crystal	symmetry	case	functional	result
Sr2MnO2Cl2	I4/mmm	-0.8% uniaxial strain along [001]	DFT (r2SCAN)	mean transverse strain 0.119 %
tetragonal ordered NiGa0.5Al0.5	P4/mmm, tetragonal	-	DFT (r2SCAN)	density of states within about 0.2 eV of the Fermi level 0.418 states/eV per atom; mean Fermi velocity 7.095 10⁵ m/s; Drude plasma energy (mean over directions) 7.259 eV; Drude plasma energy (in the basal plane) 7.426 eV; Drude plasma energy (along c) 6.913 eV; resistivity times mean free path, ρλ (mean over directions) 7.304 10⁻¹⁶ Ω m²
Cu2TiP2	P-3m1	-	PET-OMAD-S (machine-learned potential)	formation energy -0.57 eV/atom
tetragonal CsNaLiF3	I4mm, tetragonal	-	DD-RSH-CAM+SOC	theoretical band gap 12.27 eV